Computed values

aqueous H₂O₂ etching of the Hf-O bond in a Hf(OH)₃-OY(OH)₂(H₂O) cluster modelling doped or mixed HfO₂ (O-O bond of H₂O₂ not broken), 3 further explicit waters, etchant at 1 mol/L, a path on which the metal first binds the new group by r2SCAN-D4/SMD//B3LYP-D4 (remark: this method missed its lab check; the metal has fewer neighbors than in many solids, so may react far more easily than its film; the metal may hold too few waters; ωB97M-V's barriers on metals are below measured ones; forms with a further bridge, which can be much lower, were left out) => Δ‡G at 25 °C (greatest increase from the reactants or any preceding local minimum) 57.5 kJ/mol, log10 k (Eyring, per bond, k in s⁻¹, 25 °C, 1 M etchant) 2.7
reaction of H₃PO₄ with Si(OH)₃–OSiH₃ (model compound for SiO₂) that cleaves the Si–O linkage in aqueous solution, 1 further explicit water, etchant at 1 mol/L, associative path by PBE0-D3(BJ)/SMD//B3LYP-D4 (remark: this method missed its lab check) => Δ‡G at 25 °C (greatest increase from the reactants or any preceding local minimum) 71.1 kJ/mol, log10 k (Eyring, per bond, k in s⁻¹, 25 °C, 1 M etchant) 0.3